When YPd2AlGa2 in #164 is calculated with r2SCAN, the energy of formation is -0.8 eV/atom.
We ran PBEsol on Co3Ir3Ni2Si4 in I-42m and found that its energy of formation is -0.4 eV/atom.
When tetragonal TmAgTe2 is calculated with PBEsol, the energy of formation is -0.8 eV/atom.
We ran r2SCAN on HfSi2GeO8 in #35 and found that its energy of formation is -2.7 eV/atom.
We ran PBEsol on Ti4RhCu in #65 and found that its energy of formation is -0.4 eV/atom.
We ran PBEsol on ZrAg2Ga in #139 and found that its energy of formation is -0.2 eV/atom.
When Ni2PdSn in #194 is calculated with r2SCAN, the energy of formation is -0.1 eV/atom.
When HfZrInAl in #99 is calculated with TM, the energy of formation is -0.4 eV/atom.